First-principles data

crystal  system  theory  quadrupole coupling constant C_Q(²⁷Al) [MHz]  integrated spin magnetization in the atom's Voronoi volume [electrons]
AlN  Va_Al-Ge_Al pair, charge 0, spin 1, about C1 symmetry, nucleus: Al with 4 N at 1.87 to 1.89 Å, 1.87 Å from the atom with the most spin, the higher in isotropic coupling's size of 2 such  DD-PBE0 on HSE06 geometries  -3.57  -0.001